Computed values

compound & symmetry & method & result \\
\hline
La(OH)3·H2O & No. 6 & r2SCAN+D4 & D_calc 3.78 g/cc \\
NaSbSe2 & No. 227 & r2SCAN+rVV10 & relative mass loss Δm/m0 for the first Se removal step 26.1 % \\
Heusler GaNi2Ta & - & r²SCAN & D_calc 11.77 g/cc; cohesion energy 5.39 eV atom⁻¹; total DOS at the Fermi energy 0.48 per eV per atom \\
Cs4SnTe2Se & Cm & r2SCAN+rVV10 & magnetic moment 0.00 μ_B/atom \\
Co8K14O23 & No. 12 & r2SCAN+U & maximum local magnetic moment 2.85 Bohr magnetons; μ0M 0.00 T; energy by which FM order is favored over the best competing order -296 meV per magnetic atom \\
potassium scandium tetrafluoride & No. 123 & r²SCAN & magnetic moment 0.00 μ_B/atom \\
Ga6MnSc2 & No. 225 & GGA-PBE & magnetic moment 0.24 μ_B/atom \\
Br2SeSr2 & No. 164 & HSE & theoretical smallest valence-to-conduction band separation at the same k-point 4.70 eV \\
F12Fe2Li3Ni & No. 109 & r2SCAN+U & maximum local magnetic moment 4.04 Bohr magnetons; μ0M 0.06 T; energy by which FM order is favored over the best competing order -30 meV per magnetic atom \\
Mn3NbO8 & No. 65 & r²SCAN & magnetic moment 0.00 μ_B/atom \\
antifluorite dipotassium telluride & - & HSE & heat of formation -1.15 eV atom⁻¹ \\
Cl6CoCuTl2 & No. 87 & r2SCAN+U & D_calc 5.19 g/cc; decomposition energy ΔEd (compound minus competing phases) 25 meV/atom \\
BiLu5Ni2 & No. 140 & r²SCAN & D_calc 10.83 g/cc; decomposition energy ΔEd (compound minus competing phases) -10 meV/atom; cohesion energy 4.63 eV atom⁻¹; total DOS at the Fermi energy 0.90 per eV per atom \\
O13Sb4Tl4 & No. 216 & r²SCAN & D_calc 8.55 g/cc; decomposition energy ΔEd (compound minus competing phases) 76 meV/atom; cohesion energy 3.92 eV atom⁻¹; total DOS at the Fermi energy 0.02 per eV per atom \\
CdCr2Te4 & No. 227 & GGA-PBE & maximum local magnetic moment 3.02 Bohr magnetons; μ0M 0.35 T; spin polarization ratio at the Fermi energy (absolute value) 65 %; energy by which FM order is favored over the best competing order 22 meV per magnetic atom \\
SrMgSnTe4 & I222 & r2SCAN+rVV10 & magnetic moment 0.00 μ_B/atom \\